Calculated properties

compound & system & method & remark & binding energy (positive if bound) relative to 2 separate atoms of interstitial F 1.5 Å into the amorphous SiO2 (Fermi level at the VBM of Si) [eV] & binding energy (positive if bound) relative to 2 separate atoms of interstitial F 1.5 Å into the amorphous SiO2 (Fermi level at mid-gap of Si) [eV] & binding energy (positive if bound) relative to 2 separate atoms of interstitial F 1.5 Å into the amorphous SiO2 (Fermi level at the CBM of Si) [eV] \\
\hline
O vacancy with added 2 F near the interface of Al-doped HfO2/SiO2 on Si(001) & 0.5 Å into the amorphous SiO2 from interface 2, the first interface of SiO2 with HfO2 & HSE06 & one site in one model; not checked against measurements & 2.96 & 1.83 & 0.71 \\